Calculations on ordered BaZn2Ge0.5Si1.5 in P-4m2 with r²SCAN yield a L* value of 76, a CIELAB red-green coordinate a* of -1, a colour coordinate b* of -5 and a chroma C* of 5.
With r²SCAN, we obtain for Ti4AsPN2 in P-6m2 a L* value of 79, a CIELAB red-green coordinate a* of 0.00, a colour coordinate b* of 1 and a chroma C* of 1.
Calculations on Au4Bi in Imma with r²SCAN yield a L* value of 83, a CIELAB red-green coordinate a* of 0.00, a colour coordinate b* of 2 and a chroma C* of 2.
Calculations on Ho2ReC2 in Pnma with r²SCAN yield a L* value of 71, a CIELAB red-green coordinate a* of 2, a colour coordinate b* of -1 and a chroma C* of 2.